Calculated properties

| compound | symmetry | method | remark | electron effective mass m* [mₑ] |
|---|---|---|---|---|
| Al3P2As | I-4m2 | PBEsol | doubtful | 0.32 |
| Rb2CdF4 | I4/mmm | vdW-DF2 | - | 0.51 |
| MgCuAgSiTe4 | I-4 | r2SCAN | - | 0.15 |
| Zn6CdO7 | R3m | r2SCAN | - | 0.16 |
| Ba2HfSe4 | I4/mmm | mBJ | - | 0.28 |
| YLaK2Te4 | P2/m | LDA | doubtful | 0.44 |
| Cs2POF5 | I4mm | LDA | - | 0.64 |
| Al3In2P2Sb3 | R3m | HSE06 | - | 0.15 |
| Cu2TlBSe4 | I-4 | HSE06 | - | 0.11 |
| AlCdSbSe | R3m | r2SCAN | - | 0.12 |
| ordered Sr0.8Ca0.2Te | I4/mmm | PBEsol | doubtful | 0.33 |
| BaCsAs | P4/nmm | HLE16 | doubtful | 1.22 |